DFT results

| Crystal | Symmetry | Case | Theory | Remark | Result | measured |
|---|---|---|---|---|---|---|
| Zr2HfSTe5 | Cm, monoclinic | +1% biaxial strain in the (001) plane | rev-vdW-DF2 | - | density of states within about 0.2 eV of the Fermi level 0.257 states/eV per atom; energy relative to the unstrained cell 0.915 meV/atom; mean in-plane stress, positive in tension 0.506 GPa | - |
| W2V5 | R-3m, rhombohedral | - | DFT (r2SCAN) | - | density of states within about 0.2 eV of the Fermi level 1.204 states/eV per atom | - |
| CrF3 | Pm-3m, cubic | - | r2SCAN-L | - | density of states within about 0.2 eV of the Fermi level 0.734 states/eV per atom; mean Fermi velocity 1.836 10⁵ m/s; spin polarisation near the Fermi level 90.70 %; largest spin moment on one atom 3.195 μB | CrF3 (rhombohedral VF3 type, R-3c): ordered moment = 3 μB (for Cr, neutron diffraction) |
| CuSbTe2 | Cmmm | - | WC | - | density of states within about 0.2 eV of the Fermi level 0.499 states/eV per atom | - |
| TaRu | P4/mmm | - | DFT (LDA) | - | density of states within about 0.2 eV of the Fermi level 1.008 states/eV per atom; mean Fermi velocity 4.816 10⁵ m/s | - |
| SnCd3O | Pm-3m, cubic | - | AM05 | - | density of states within about 0.2 eV of the Fermi level 0.396 states/eV per atom | - |
| Y2MnAl4Ge2 | I4/mmm | - | DFT-PBEsol | - | density of states within about 0.2 eV of the Fermi level 0.605 states/eV per atom; spin polarisation near the Fermi level -36.60 %; largest spin moment on one atom 1.093 μB | - |
| Ti2NbSiGe5 | C2 | at 2 GPa | MS-PBEl | - | density of states within about 0.2 eV of the Fermi level 0.319 states/eV per atom | - |
| CuMg2 | Fm-3m, cubic | - | WC | - | density of states within about 0.2 eV of the Fermi level 0.458 states/eV per atom; mean Fermi velocity 9.681 10⁵ m/s; energy relative to the P-3m1 structure -43.37 meV/atom | - |
| 1T-PtSe2 | P-3m1, trigonal | - | rev-vdW-DF2 | - | density of states within about 0.2 eV of the Fermi level 0.284 states/eV per atom; mean Fermi velocity 4.327 10⁵ m/s | - |
| Cu2IrNi4 | C2/m, monoclinic | - | hybrid DFT (HSE06) | - | density of states within about 0.2 eV of the Fermi level 0.592 states/eV per atom; shear modulus (Hill average) 88.92 GPa; Young's modulus (Hill average) 232.7 GPa; Poisson's ratio (Hill average) 0.308; longitudinal speed of sound in a polycrystal 5.280 km/s; transverse speed of sound in a polycrystal 2.780 km/s | - |
| Cu2AgCl4 | P-42m, tetragonal | at 1 GPa | r2SCAN+rVV10 | - | density of states within about 0.2 eV of the Fermi level 1.046 states/eV per atom | - |
| AlTa2V3 | P4/mmm, tetragonal | on the lattice of V3W2Al | HISS+SOC | - | density of states within about 0.2 eV of the Fermi level 0.686 states/eV per atom | - |
| Co5Ti | F-43m, cubic | - | optB86b-vdW | doubtful | density of states within about 0.2 eV of the Fermi level 1.300 states/eV per atom; spin polarisation near the Fermi level -67.64 %; largest spin moment on one atom 1.650 μB | - |
| CrTi4N4 | I4/m, tetragonal | - | DFT (LDA) | - | density of states within about 0.2 eV of the Fermi level 0.443 states/eV per atom; largest spin moment on one atom 0.000 μB | - |
| ZrRhPdCu | Pmmm | - | sX-LDA | - | density of states within about 0.2 eV of the Fermi level 0.192 states/eV per atom | - |
| CrB-type NbB | Cmcm, orthorhombic | - | DFT (LDA) | - | density of states within about 0.2 eV of the Fermi level 0.246 states/eV per atom; mean Fermi velocity 5.843 10⁵ m/s | - |
| Pt3Zr | I4/mmm, tetragonal | on the lattice of ZrAl3 | DFT-PBEsol | - | density of states within about 0.2 eV of the Fermi level 0.508 states/eV per atom; mean Fermi velocity 4.392 10⁵ m/s; shear modulus (Hill average) 72.62 GPa; Young's modulus (Hill average) 189.9 GPa; elastic constant C11 262.2 GPa; elastic constant C12 181.4 GPa | - |
| WSc2 | I4/mmm, tetragonal | on the lattice of U2W | hybrid DFT (HSE06) | - | density of states within about 0.2 eV of the Fermi level 0.959 states/eV per atom; mean Fermi velocity 3.201 10⁵ m/s | - |
| MnFeCo2Ni4 | Pmm2 | -3% biaxial strain in the (001) plane | DFT (LDA) | - | density of states within about 0.2 eV of the Fermi level 1.141 states/eV per atom; spin polarisation near the Fermi level -11.47 %; largest spin moment on one atom 2.987 μB | - |
| PdGe | F-43m, cubic | - | optB88-vdW | - | density of states within about 0.2 eV of the Fermi level 0.490 states/eV per atom; mean Fermi velocity 8.671 10⁵ m/s; energy relative to the Pnma structure 384.0 meV/atom | - |
| Ru8Ta | I4/mmm, tetragonal | +1% uniaxial strain along [001] | DFT (LDA) | - | density of states within about 0.2 eV of the Fermi level 1.153 states/eV per atom | - |
| Bi2ZnHf6 | P-62m, hexagonal | - | DFT (LDA) | - | density of states within about 0.2 eV of the Fermi level 0.455 states/eV per atom | - |
| NbGeO4 | Cmmm | -1% biaxial strain in the (001) plane | DFT-PBEsol | - | density of states within about 0.2 eV of the Fermi level 0.256 states/eV per atom; energy relative to the unstrained cell 3.089 meV/atom; mean in-plane stress, positive in tension -4.466 GPa | - |